First-principles data

With PBE0-D3(BJ)/SMD//B3LYP-D4, we obtain for the aqueous reaction HF + Sn(OH)(OSnOH) → SnF(OH) + Sn(OH)2 (undissociated molecules at 1 mol/L in pure water, no explicit solvent) (remark: checked against only a few measurements; the continuum hydrates HF too weakly) a free energy of reaction ΔGr (T = 25 °C) of -52.0 kJ/mol.
With GGA-PBEsol, we obtain for the band of the rock of CH3 bonded to N (mixed with the antisymmetric deformation of CH3 bonded to N; the highest in wavenumber of 3 such; 2 modes per cell) at the reacting site after the step O-Mo(NMe2)3* → O-MoH(NMe2)2* + MeN=CH2 (earlier: Mo(NMe2)4 binds at O-H and loses NMe2 as HNMe2) on α-cristobalite SiO2(101) surface with 4.9 single silanol groups per nm² (A_cell = 1.6 nm²) (remark: such values missed their lab check in r2SCAN+rVV10; the product may have lower forms) an intensity-weighted mean harmonic frequency of 1236 1/cm.
Calculations on a C atom (in C9H17N2Zr; bonded to H, 2 C and Zr; one of 5 alike) of the adsorbed product of the step ZrCp(NMe2)3 → Zr(C5H5)(NMe2)2* + NMe2* on clean wurtzite ZnO(10-10) (θ = 0.75 nm⁻²) with r²SCAN on r²SCAN+rVV10 geometries (remark: the product may have lower forms) yield a ground-state q_Bader(C) of -0.12 e, a net Bader charge of the core-ionized carbon atom, core-hole charge included of -1.29 e, a change in adsorbate Bader electron population from the ground state to the core-hole state (overestimates electron transfer) of 0.21 and a max–min spread in initial-state C 1s chemical shifts among like atoms of 0.11 eV.
With r²SCAN, we obtain for substitutional Ta on the Si site at the C core of the basal 90° Shockley partial dislocation in SiC in P63mc (4H polytype, Burgers vector 1/3⟨1-100⟩, line along ⟨11-20⟩, glide plane (0001), core structure: glide set, with the double-period reconstruction, one defect per 12.3 Å of line) (remark: this method missed its lab check in Si; an electronic state is unsure) a segregation energy to the dislocation with EF at VBM + 0.48 eV, sign chosen so that positive means attraction of 0.86 eV and a segregation energy to the dislocation with EF at VBM + 2.4 eV, sign chosen so that positive means attraction of 3.25 eV.
With rev-vdW-DF2, we obtain for Al(C2H5)3 adsorbed on the (110) face of RhAl terminated by both aluminum and rhodium and already bearing 15.8 rhodium adatoms per square nanometer (lateral cell area: 1.01 nm²) (remark: an adsorbed state may be short-lived; it may split as it lands) a Bader charge on the adsorbate (net) of 0.90 e, a Δφ on adsorption of -0.94 eV and a highest unscaled harmonic adsorbate frequency ω_max of 2994 1/cm.
With RPBE//rev-vdW-DF2, we obtain for Al(CH3)I2(ads) → Al(CH3)I(ads) + I(ads) on Al/Cu-terminated η2-CuAl(001) in the b < c < a axis setting (remark: this method puts whole depositions too far uphill) a surface reaction energy ΔE, each adsorbate in its own cell of 0.08 eV.
With LAK on r²SCAN geometries, we obtain for a Zn atom (bonded to 5 O; 3.06 Å from the defect) at an O vacancy holding two H (charge 0; as two H on metals; the missing O was bonded to 2 In, 1 Ga and 1 Zn; nearest metals In at 2.0 Å, In at 2.2 Å, Ga at 2.3 Å, Zn at 2.8 Å and Ga at 3.3 Å) in a-InGaZnO (In:Ga:Zn = 3:1:2) (remark: such values missed their lab check; a learned potential made the glass; includes a lasting rearrangement of the glass) a ⁶⁷Zn NQCC (C_Q) of 12.8 MHz.
With CCSD(T)//ωB97X-D3(BJ), we obtain for the gas-phase ion-pair formation e⁻ + MoCl4(OMe) → MoCl3(OMe)⁺ + Cl⁻ + e⁻ (remark: not checked against measurements; some of this molecule's thresholds have a large triples correction) a minimum energy thermochemically required for the reaction at 0 K of 6.90 eV.